Simulation summary

DFT-r2SCAN predicts that RbPbCO3Cl (P-6m2) has a high-frequency dielectric constant ε∞ (r2SCAN) of 3.28. DFT-r2SCAN gives Rh4Zr3 (R-3) an E_f of -0.9 eV per atom. DFT-r2SCAN gives IrThP (P3m1) a volume per atom of 20 Å³ per atom. DFT-HSE06 predicts that Th3LiAsO5 (P4/nmm) has a calculated minimum direct band gap of 1.20 eV.